First-principles data

| Crystal | Space group | Case | Method | Remark | Electron effective mass [m_e] |
|---|---|---|---|---|---|
| monoclinic Cu2SiSeS2 | Cc | - | AM05 | - | 0.17 |
| monoclinic Cd4GeSiO8 | P2/m | in the Cd4SnSiO8 lattice | HSE | - | 0.21 |
| rhombohedral LaInS2 | R-3m | - | r²SCAN | - | 1.72 |
| trigonal GaSiO3 | P-31m | +0.75% [1-100]/[0001] shear strain | GGA-PBEsol | - | 0.39 |
| triclinic C14H6Mn2O6 | P-1 | under 1.5 GPa pressure | r2SCAN+rVV10 | doubtful | 5.65 |
| hexagonal RbKNaSb | P-6m2 | - | r²SCAN | - | 0.16 |
| PbZn4Se2Te3 | I-4m2 | - | GGA-PBEsol | - | 0.30 |
| monoclinic C6N6Se3 | P2_1 | under 2 GPa pressure | MS0 | - | 1.85 |
| monoclinic C6H9N3Se2 | P2_1 | - | DFT-LDA | - | 1.71 |
| 3R-LaCuO2 | - | (10-10) in-plane biaxial strain of -1.6% | r²SCAN | - | 0.69 |
| triclinic C30H36Br2N2O4 | P-1 | under 1.5 GPa pressure | r2SCAN+D4 | - | 3.15 |
| monoclinic Se2S | C2 | - | M06-SX | doubtful | 0.68 |